First-principles data

Task: estimate the hybrid DFT (HSE06) result for BeZnSi2P4 (space group I-4).
Answer: cell volume per atom 17.8 Å3/atom